Simulation summary

GGA-PBE predicts that ScPtSi (space group P-62m) has a heat of formation of -1.1 eV/atom.
GGA-PBE predicts that KLuHf2O6 (space group Pmn21, no. 31) has a heat of formation of -3.2 eV/atom.
r²SCAN predicts that Co2Pd6Pt (space group Cmmm, no. 65) has a heat of formation of 0.0 eV/atom.
r²SCAN+U predicts that Ra2NbMoO6 (space group Fm-3m, no. 225) has a heat of formation of -2.9 eV/atom.
r²SCAN gives Th3RhIr2P3 (space group I41md) a heat of formation of -1.4 eV/atom.
GGA-PBE predicts that Cr2ZrTe4 (space group C2/m) has a heat of formation of -0.4 eV/atom.
r²SCAN gives Cs2WO4 (space group P-3m1) a heat of formation of -2.4 eV/atom.
r²SCAN predicts that LaMn2Ni4 (space group P63/mmc) has a heat of formation of -0.2 eV/atom.
r²SCAN+U gives CsNaCoO3 (space group Cmcm, no. 63) a heat of formation of -1.4 eV/atom.
GGA-PBE gives DyIr2BeSi (space group P4/nmm, no. 129) a heat of formation of -0.9 eV/atom.
r²SCAN+rVV10 gives FeNbO4 (space group P21212, no. 18) a heat of formation of -2.4 eV/atom.
r²SCAN gives CaAgCu4O8 (space group I-4, no. 82) a heat of formation of -1.0 eV/atom.
r²SCAN+rVV10 gives Cs2KTlBr6 (space group Fm-3m, no. 225) a heat of formation of -1.5 eV/atom.
r²SCAN+rVV10 predicts that La2PdSe4 (space group Pna21) has a heat of formation of -1.8 eV/atom.
r²SCAN gives K2VO2(AsO4) (space group C2, no. 5) a heat of formation of -2.1 eV/atom.
GGA-PBE gives LiMn3FeF10 (space group C2, no. 5) a heat of formation of -2.4 eV/atom.
HSE predicts that Li2ZnSiS4 (space group I-42m) has a heat of formation of -1.1 eV/atom.
GGA-PBE gives HgSc2O4 (space group Fd-3m, no. 227) a heat of formation of -2.6 eV/atom.
GGA-PBE predicts that Cu5In4S9 (space group C2, no. 5) has a heat of formation of -0.5 eV/atom.
GGA-PBE gives Re3PtB5 (space group P3m1, no. 156) a heat of formation of -0.2 eV/atom.
HSEsol gives Rb2SiOS2 (space group C2/m) a heat of formation of -1.7 eV/atom.
r²SCAN predicts that beta-RbSiH3 has a heat of formation of -0.2 eV/atom.
r²SCAN predicts that ordered AgCd0.5Zn0.5 (space group Fm-3m, no. 225) has a heat of formation of 0.0 eV/atom.
r²SCAN predicts that Re2B (space group Fddd) has a heat of formation of -0.2 eV/atom.
r²SCAN+rVV10 gives TlBiO2 (space group P-4, no. 81) a heat of formation of -1.1 eV/atom.
HSE gives BaAl2Se2S2 (space group F222, no. 22) a heat of formation of -1.6 eV/atom.
r²SCAN predicts that Ti2Ni5Pt (space group C2/c, no. 15) has a heat of formation of -0.6 eV/atom.
r²SCAN gives BaPd3Si2 (space group Imma) a heat of formation of -0.7 eV/atom.
r²SCAN predicts that ZnWMoO7 (space group P21/m, no. 11) has a heat of formation of -2.0 eV/atom.
r²SCAN+rVV10 gives CrB2O3F2 (space group Cmc21) a heat of formation of -2.6 eV/atom.
GGA-PBE predicts that CuCrS2 (space group R3m, no. 160) has a heat of formation of -0.5 eV/atom.
DFT-LDA predicts that Nb2InC MAX phase has a heat of formation of -0.5 eV/atom.